crystal  symmetry  case  theory  remark  result
B2 CoFe  Pm-3m  -  PET-OMat-S (machine-learned potential)  -  energy of formation -0.06 eV per atom
GeHf$_{4}$Ni$_{4}$Si$_{3}$  P$\bar{4}$3m, #215  -  DFT-PBE  -  mean electron mass 0.63 electron masses
GeMgO$_{6}$Ti$_{2}$  R3, #146  -  DFT-PBE  -  mean electron mass 2.50 electron masses
(100)-oriented Ba$_{2}$Ca$_{5}$ surface  C2/m, #12  t$_{film}$ = 13.1 Å  DFT (LDA)  doubtful: it includes the strain energy of another functional's geometry  surface energy 0.70 J/m²